According to PBEsol, Ru2NbCN2 [Pm, no. 6] (on the lattice of Ta2NbCN2) has a mean nearest-neighbour distance of 1.973 Å and a d_avg (Ru site to first-shell neighbours) of 2.144 Å.
At the PBEsol level, Y5Pt2Bi [I4/mcm, no. 140] (on the lattice of Y5Ni2Bi) shows a mean nearest-neighbour distance of 2.940 Å and an avg. NN distance at the Pt site (9 neighbors) of 2.920 Å.
At the PBE+D3(BJ) level, Ga2TeSe [R3m] (-1.5% biaxial strain in the (0001) plane, other dimensions held) shows a mean nearest-neighbour distance of 2.504 Å, a smallest first-neighbour distance of selenium of 2.514 Å and a d_max from Se to its first coordination shell of 2.514 Å.
At the PBE level, Fe2CoPd [R3m, no. 160] (on the lattice of Fe2CoNi) shows a mean nearest-neighbour distance of 2.459 Å and an avg. NN distance at the Pd site (12 neighbors) of 2.566 Å.